Computed values

r²SCAN run on MgZn2Te3 (Imm2), +2% equibiaxial strain in (001) finished: mh* (harmonic average over directions) = 0.298 m0, strain energy = 4.067 meV per atom, mean in-plane stress (negative in compression) = 1.052 GPa
vdW-DF2 run on hexagonal K3Sb (remark: doubtful: the gap is so narrow that the bands may be inverted) finished: mh* (harmonic average over directions) = 1.363 m0
WC run on CdAlS2Cl (P2/m) finished: mh* (harmonic average over directions) = 1.139 m0
GGA-PBEsol run on MgLaYO4 (I4mm) (remark: doubtful) finished: mh* (harmonic average over directions) = 1.650 m0
mBJ run on CSiO4 (I41md), -1.2% uniaxial strain parallel to [110] finished: mh* (harmonic average over directions) = 2.463 m0
PBE+D3 run on beta-Si3N4, +1.5% uniaxial strain parallel to [0001] finished: mh* (harmonic average over directions) = 0.967 m0
PBE+D3(BJ) run on ordered Hf0.5Zr0.5S2 (P2/m), +2% biaxial (100) strain at constant perpendicular cell length finished: mh* (harmonic average over directions) = 0.715 m0, strain energy = 8.697 meV per atom, mean in-plane stress (negative in compression) = 3.080 GPa
GGA-PBE run on BaSrTi2O6 (Amm2), lattice parameters set to BaCaTi2O6 values (remark: doubtful) finished: mh* (harmonic average over directions) = 1.238 m0
GGA-PBEsol run on Na4FeO3 (Cc), +2% uniaxial strain parallel to [001] (remark: doubtful) finished: mh* (harmonic average over directions) = 2.487 m0
GGA-PBE run on ordered Ge1.5Si1.5N4 (P-6), +1.5% biaxial (0001) strain at constant perpendicular cell length (remark: doubtful) finished: mh* (harmonic average over directions) = 2.949 m0
GGA-PBEsol run on Sc2GaAl3N6 (Cm), [001] axis strained by +2%, remaining dimensions unchanged (remark: doubtful) finished: mh* (harmonic average over directions) = 5.001 m0
GGA-PBEsol run on Cs2S3 (Cmc21) finished: mh* (harmonic average over directions) = 3.041 m0